Calculated properties

When V4Mo3Sn (P4/mmm) is calculated with r2SCAN meta-GGA, the states at Fermi level with spin-orbit coupling is 0.52 per eV per atom.

We ran r2SCAN meta-GGA on CaSnGe (P3m1) and found that its states at Fermi level with spin-orbit coupling is 0.08 per eV per atom.

We ran r2SCAN meta-GGA on Sc5Zr5Bi6 (Amm2) and found that its states at Fermi level with spin-orbit coupling is 0.55 per eV per atom.

We ran r2SCAN meta-GGA on FePt5Sb (P4/mmm) and found that its states at Fermi level with spin-orbit coupling is 0.32 per eV per atom.

We ran r2SCAN meta-GGA on TmHg3 (P6_3/mmc) and found that its states at Fermi level with spin-orbit coupling is 0.47 per eV per atom.

We ran r2SCAN meta-GGA on Ti3V3Sb2 (R32) and found that its states at Fermi level with spin-orbit coupling is 1.08 per eV per atom.

When SrPt3Si2 (P63/mmc) is calculated with r2SCAN meta-GGA, the states at Fermi level with spin-orbit coupling is 0.41 per eV per atom.

When Ta4Nb3Pt (P4/mmm) is calculated with r2SCAN meta-GGA, the states at Fermi level with spin-orbit coupling is 0.63 per eV per atom and the cohesive energy with spin-orbit coupling is 7.04 eV/atom.

When Y2AlSb (Amm2) is calculated with r2SCAN+rVV10, the states at Fermi level with spin-orbit coupling is 0.52 per eV per atom.

When HfZrAu4 (P4/mmm) is calculated with r2SCAN meta-GGA, the states at Fermi level with spin-orbit coupling is 0.42 per eV per atom.

When Pt3Te8 (R-3) is calculated with r2SCAN+rVV10, the states at Fermi level with spin-orbit coupling is 0.52 per eV per atom.

When LaIrAl4 (Pmma) is calculated with r2SCAN meta-GGA, the states at Fermi level with spin-orbit coupling is 0.16 per eV per atom and the cohesive energy with spin-orbit coupling is 4.85 eV/atom.

When YAu2Sn (P6_3/mmc) is calculated with r2SCAN meta-GGA, the states at Fermi level with spin-orbit coupling is 0.41 per eV per atom.

We ran r2SCAN meta-GGA on CoPtZn6 (Fmmm) and found that its states at Fermi level with spin-orbit coupling is 0.27 per eV per atom and its cohesive energy with spin-orbit coupling is 2.48 eV/atom.

When Ba5Au2O2 (C2/m) is calculated with r2SCAN+rVV10, the states at Fermi level with spin-orbit coupling is 0.46 per eV per atom.

When PuCu2Si2 (I4/mmm) is calculated with r2SCAN meta-GGA, the states at Fermi level with spin-orbit coupling is 0.51 per eV per atom.

When NpIn3 (Pm-3m) is calculated with r2SCAN meta-GGA, the states at Fermi level with spin-orbit coupling is 0.55 per eV per atom.

We ran r2SCAN meta-GGA on Zr3NiIr2Zn3 (P-62m) and found that its states at Fermi level with spin-orbit coupling is 0.59 per eV per atom and its cohesive energy with spin-orbit coupling is 4.93 eV/atom.

We ran r2SCAN meta-GGA on Mg2Rh9Ir (P4/mmm) and found that its states at Fermi level with spin-orbit coupling is 1.00 per eV per atom and its cohesive energy with spin-orbit coupling is 4.90 eV/atom.

When CrAu6Al2 (Fmmm) is calculated with r2SCAN meta-GGA, the states at Fermi level with spin-orbit coupling is 0.25 per eV per atom.

We ran r2SCAN meta-GGA on La2TaIr4Si3 (P-4m2) and found that its states at Fermi level with spin-orbit coupling is 0.63 per eV per atom and its cohesive energy with spin-orbit coupling is 6.49 eV/atom.

We ran r2SCAN meta-GGA on Sr2Au4In2Ga (I4/mmm) and found that its states at Fermi level with spin-orbit coupling is 0.34 per eV per atom.

When Cu2IrGa (F-43m) is calculated with r2SCAN meta-GGA, the states at Fermi level with spin-orbit coupling is 0.36 per eV per atom.

We ran r2SCAN meta-GGA on Mg3Ru2PtSn3 (P-62m) and found that its states at Fermi level with spin-orbit coupling is 0.42 per eV per atom.